Simulation summary

dried amorphous SiO2, with strained, exposed Si and 1.4 free OH per nm², reaction HfCp(NMe2)3 → Hf(C5H5)(NMe2)2* + NMe2* (opening one of the surface's Si-O bonds; HfCp(NMe2)3 = (cyclopentadienyl)tris(dimethylamido)hafnium), 1.45 nm² cell, gas at 10 Pa | transition-state theory on HSE06-D3(BJ)//r2SCAN+rVV10 (remark: r2SCAN+rVV10 missed its lab check on sticking probabilities; a lower path may exist; an unconfirmed saddle; one patch of a glass that a learned potential made; the adsorbed molecule has a nearly broken bond; the slab has a lower form; with estimated vibrations) | log10 of the net turnover frequency in s⁻¹ at 150 °C, neglecting competing reactions 2.2 | log10 of the net turnover frequency in s⁻¹ at 250 °C, neglecting competing reactions 4.0 | log10 of the net turnover frequency in s⁻¹ at 350 °C, neglecting competing reactions 4.0 | log10 of the net turnover frequency in s⁻¹ at 450 °C, neglecting competing reactions 4.0
reduced-density amorphous InGaZnO4 (ρ = 5.53 g cm⁻³), Ga atom (bonded to 5 O at 1.91 to 2.19 Å), defect-free quenched configuration #2 | LAK on r2SCAN geometries (remark: such values missed their lab check; a learned potential made the glass) | C_Q (e²qQ/h) of ⁷¹Ga 9.6 MHz
OH-terminated amorphous HfO2 (6.7 OH nm⁻²), reaction APTES → Si(OEt)2(C3H8N)* + OEt* (with further changes of bonds; APTES = (3-aminopropyl)triethoxysilane), 1.19 nm² slab cell, gas phase at 10 Pa | transition-state theory on r2SCAN+rVV10 (remark: this method missed its lab check on sticking probabilities; a lower path may exist; one patch of a glass that a learned potential made; other bonds change too; the product can fall back, so it assumes a further step that takes 1 s) | log10 of the net turnover frequency in s⁻¹ at 150 °C, neglecting competing reactions 1.1 | log10 of the net turnover frequency in s⁻¹ at 250 °C, neglecting competing reactions 2.9 | log10 of the net turnover frequency in s⁻¹ at 350 °C, neglecting competing reactions 2.3 | log10 of the net turnover frequency in s⁻¹ at 450 °C, neglecting competing reactions -0.3